Formula  System  Method  Remark  Result
rutile SnO2, clean (110) surface  ordered monolayer of the thiol C12H23F3S (R-SH → RS* + H*, R = 12,12,12-trifluorododecyl, H* on a surface anion)  BEEF-vdW on rev-vdW-DF2 geometries  not checked against measurements; sensitive to the slab's thickness; a small difference, which magnifies errors  reaction energy per additional molecule as coverage goes from 2.33 to 3.11 nm⁻² (negative if favourable) -1.3 eV; reaction energy per additional molecule as coverage goes from 3.11 to 4.66 nm⁻² (negative if favourable) -0.1 eV
pristine (001) facet of monoclinic-phase ZrO2  ordered monolayer of the phosphonic acid C18H39O3P (R-PO(OH)2 → RPO3H* + H*, R = octadecyl, H* on a surface anion)  r²SCAN+rVV10 on rev-vdW-DF2 geometries  not checked against measurements; the surface may rebuild to a lower form; a small difference, which magnifies errors; at one density or more, includes a rearrangement of the surface; at one density or more, protons moved, so the layer isn't quite the equation's product  reaction energy per additional molecule as coverage goes from 2.48 to 3.73 nm⁻² (negative if favourable) -4.3 eV
bare Al(111)  ordered monolayer of the thiol C10H5F17S (R-SH → RS* + ½ H2, R = 1H,1H,2H,2H-perfluorodecyl)  optB88-vdW on rev-vdW-DF2 geometries  not checked against measurements; a thicker slab binds a little more weakly; a small difference, which magnifies errors  reaction energy per additional molecule as coverage goes from 2.42 to 2.90 nm⁻² (negative if favourable) -2.2 eV; reaction energy per additional molecule as coverage goes from 2.90 to 3.63 nm⁻² (negative if favourable) -2.5 eV
pristine (-111) facet of monoclinic-phase HfO2  ordered monolayer of the phosphonic acid C7H9O3P (R-PO(OH)2 → RPO3H* + H*, R = benzyl, H* on a surface anion)  r²SCAN+rVV10 on rev-vdW-DF2 geometries  not checked against measurements; a small difference, which magnifies errors; at one density or more, a proton has passed between the heads, so the equation gives their average form; at one density or more, protons moved, so the layer isn't quite the equation's product  reaction energy per additional molecule as coverage goes from 2.29 to 4.58 nm⁻² (negative if favourable) -1.9 eV